Computed values

crystal; space group; case; functional; mean atomic volume [Å3/atom]
Pb6S7Sn; R-3; -2% uniaxial strain along [11-20]; PET-OMAD-S (machine-learned potential); 25.3
Bi2MgO6Ti; R-3; +1.5% biaxial strain in the (0001) plane; DFT (PBEsol); 12.5